DFT results

Within HSEsol, InB6Sb7 (#146) is found to have a calculated band gap of 1.14 eV.
C2CdN2 (#136) was studied in HSE06+D3, where its calculated band gap equals 5.50 eV.
Within B3PW91, Cu2CdSiTe4 (#42) is found to have a calculated band gap of 1.66 eV.
CaZnOTe (#186) was studied in DD-r²SCANH, where its calculated band gap equals 2.96 eV.